First-principles data

DFT (PBEsol) run on Heusler TiCu2In (Fm-3m) finished: bulk modulus = 135 GPa